Computed values

DFT-PBE predicts that Mn4Fe7Ge4 (P-43m) has a net spin moment of 0.00 μB/atom. r²SCAN+rVV10 gives tetragonal LaOCl (#129) a net spin moment of 0.00 μB/atom. DFT-r2SCAN gives MnPtAs (F-43m) a net spin moment of 1.37 μB/atom. DFT-PBE predicts that HfNiZn (#189) has a net spin moment of 0.00 μB/atom. DFT-r2SCAN predicts that CaCu<sub>2</sub>SiS<sub>4</sub> (#121) has a net spin moment of 0.00 μB/atom. DFT-r2SCAN gives UIrGe2 (Immm) a net spin moment of 0.00 μB/atom. DFT-r2SCAN predicts that GdNi<sub>2</sub>Ge<sub>2</sub> (#139) has a net spin moment of 0.00 μB/atom. DFT-PBE predicts that Sn<sub>4</sub>As<sub>3</sub> (#166) has a net spin moment of 0.00 μB/atom. DFT-PBE predicts that NbBeB (#194) has a net spin moment of 0.00 μB/atom. DFT-PBE gives CsPbLuF<sub>6</sub> (#7) a net spin moment of 0.00 μB/atom. DFT-r2SCAN predicts that CsCdSb (#129) has a net spin moment of 0.00 μB/atom. DFT-r2SCAN gives WOF<sub>4</sub> (#29) a net spin moment of 0.00 μB/atom.